Calculated properties

gaseous Se(OiPr)2⁻ (doublet, anion of: diisopropoxoselenium) was studied in ωB97X-D3(BJ), where its centre-to-ligand Se–O distance equals 1.992 angstrom and its angle O-Se-O equals 163 °.